Task: estimate the rev-vdW-DF2 result for orthorhombic Co2P (remark: a lower electronic state may exist).
Answer: energy difference E(P-62m) − E(this phase) 0.024 eV/atom